{"compound": "FeCdGe2As4", "space_group": "I-4", "method": "MACE-MPA-0 (machine-learned potential)", "volume [A^3/atom]": 24}
{"compound": "Ru2PdNi3GeSi2", "space_group": "Ama2", "method": "PBEsol", "volume [A^3/atom]": 12}
{"compound": "osmium tetrachloride", "space_group": "Cmmm", "system": "-1% (001) biaxial strain", "method": "r2SCAN+D3(BJ)", "largest local magnetic moment (spin contribution) [μ_B]": 1.421, "elastic strain energy [meV atom⁻¹]": 0.948, "mean biaxial stress (tension positive) [GPa]": -0.395}
{"compound": "Hf₂AuAs₄", "space_group": "P4̄m2", "method": "PET-MAD-S 1.6 (machine-learned potential)", "GH [GPa]": 26.17, "E_Hill [GPa]": 72.86, "C11 [GPa]": 170.0, "C12 [GPa]": 96.57, "C13 [GPa]": 84.18, "C33 [GPa]": 147.2}
{"compound": "zinc metasilicate", "space_group": "Ibam", "system": "+2% strain applied along the [001] axis", "method": "HSE06", "calculated VBM–CBM gap [eV]": 5.3}
{"compound": "MgV₂O₅", "space_group": "Cmcm", "system": "shear strain of +1.12% between the [001] and [100] directions", "method": "r²SCAN", "largest local magnetic moment (spin contribution) [μ_B]": 1.024, "elastic strain energy [meV atom⁻¹]": 0.454, "shear stress τ [GPa]": 0.984}
{"compound": "RuCo2NiAl4", "space_group": "P4/mmm", "system": "-2.4% biaxial strain in the (100) plane", "method": "HSE03", "electronic density of states near the Fermi level (within about 0.2 eV) [states/eV per atom]": 0.242, "spin polarization P close to the Fermi level [%]": 6.35, "largest local magnetic moment (spin contribution) [μ_B]": 1.214}
{"compound": "Nb₂Co₃Zn₂", "space_group": "R3̄m", "system": "ferromagnetic configuration", "method": "HSE06", "calculated VBM–CBM gap [eV]": 0.0}